First-principles data

Calculations on the Va_As–H_i complex in cubic gallium(III) arsenide (N↑ − N↓ equivalent to 1 μB at q = +1 and 0 μB at q = 0) with r²SCAN (remark: one charge is never the lowest (negative U); one vibration describes it poorly; such values missed their lab check) yield an energy of the effective phonon mode at charge +1, 1D configuration coordinate for the +1/0 transition of 9 meV, a Huang–Rhys factor in charge state 0, starting from the geometry of charge state +1 of 48, an energy of the effective phonon mode at charge 0, 1D configuration coordinate for the +1/0 transition of 14 meV and an emission bandwidth at 0 K for electron capture by a center of charge +1 of 0.11 eV.
Calculations on the Si_Ga–Va_In complex in IGZO in P2/m (cations ordered, In site with 6 O at a mean 2.19 Å, net moment 1 μB at charge +1 and 2 μB at charge 0, taken in its metastable configuration at charge +1 and at charge 0) with HISS (remark: the same atoms are lower as another defect; may be a broken-symmetry spin state; one charge is never the lowest (negative U); such values missed their lab check) yield an energy of the effective phonon mode at charge +1, 1D configuration coordinate for the +1/0 transition of 21 meV, a Franck–Condon shift d_FC in charge state 0, from the geometry of charge state +1 of 1.23 eV, a Huang–Rhys factor in charge state 0, starting from the geometry of charge state +1 of 39, an energy of the effective phonon mode at charge 0, 1D configuration coordinate for the +1/0 transition of 27 meV and an emission bandwidth at 0 K for electron capture by a center of charge +1 of 0.50 eV.
Calculations on the Al_Hf defect in hafnia in Pca2_1 (N↑ − N↓ equivalent to 2 μB at q = +1 and 1 μB at q = 0) with DD-r2SCAN (remark: the same atoms are lower as another defect; such values missed their lab check) yield an energy of the effective phonon mode at charge +1, 1D configuration coordinate for the +1/0 transition of 28 meV, a Franck–Condon shift d_FC in charge state 0, from the geometry of charge state +1 of 1.39 eV, a Huang–Rhys factor in charge state 0, starting from the geometry of charge state +1 of 39, an energy of the effective phonon mode at charge 0, 1D configuration coordinate for the +1/0 transition of 31 meV and an emission bandwidth at 0 K for electron capture by a center of charge +1 of 0.55 eV.
Calculations on the Cu_Ti defect in anatase titania in I4_1/amd (N↑ − N↓ equivalent to 5 μB at q = +2 and 4 μB at q = +1) with DD-r2SCAN (remark: the same atoms are lower as another defect; such values missed their lab check) yield an energy of the effective phonon mode at charge +2, 1D configuration coordinate for the +2/+1 transition of 35 meV, a Franck–Condon shift d_FC in charge state +1, from the geometry of charge state +2 of 1.08 eV, a Huang–Rhys factor in charge state +1, starting from the geometry of charge state +2 of 25, an energy of the effective phonon mode at charge +1, 1D configuration coordinate for the +2/+1 transition of 37 meV and an emission bandwidth at 0 K for electron capture by a center of charge +2 of 0.51 eV.